| Compound | Space group | Case | Method | Remark | γ_surf [J/m²] | expt. |
|---|---|---|---|---|---|---|
| orthorhombic SrBiO2Cl (100) | Cmcm | 11.4 Å film | PET-OMat-S (machine-learned potential) | - | 0.82 | - |
| c-boron phosphide (110) | - | 11.2 Å film | PBEsol | - | 2.21 | - |
| monoclinic ordered Mg0.25Zn0.75O (010) | Cm | 6.5 Å film | LDA | doubtful: it includes the strain energy of another functional's geometry | 1.48 | - |
| hexagonal thallium (Tl) | P63/mmc | (11-20) facet, 6.9 Å film | PBEsol | - | 0.41 | Tl (phase not stated): mean surface energy 0.562 J/m² (525 to 559 K) |